First-principles data

HSE06 on r²SCAN geometries gives a Zn atom (bonded to 4 O; 3.41 Å from the defect) at an O vacancy holding two H (charge 0; as two H on metals; the missing O was bonded to 2 In, 1 Ga and 1 Zn; nearest metals Ga at 2.1 Å, In at 2.2 Å, Zn at 2.3 Å, In at 2.5 Å and Zn at 3.2 Å) in InGaZnO4 in the amorphous state (remark: such values missed their lab check; a learned potential made the glass; the sign means little, as η is near 1) a zinc-67 quadrupolar coupling C_Q of -23.3 MHz.